Simulation summary

## intermetallic AgScInAl [Pmmm, no. 47]
r2SCAN results
longest Ag–X distance (X = first-shell neighbor): 3.018 Å